Formula & Case & Method & Remark & Stable charge state across the Al$_{0.25}$Ga$_{0.75}$N band gap [e] \\
\hline
N dangling-bond site backed by two Si with H added, close to the Si$_{3}$N$_{4}$/polar-Al$_{0.25}$Ga$_{0.75}$N interfaces & 3.3 Å into amorphous Si$_{3}$N$_{4}$ from interface 1 (metal-polar Al$_{0.25}$Ga$_{0.75}$N(0001)/Si$_{3}$N$_{4}$) & r2SCAN meta-GGA & one site in one model; shallow levels aren't counted; a lower structure may be missing & 0.00 \\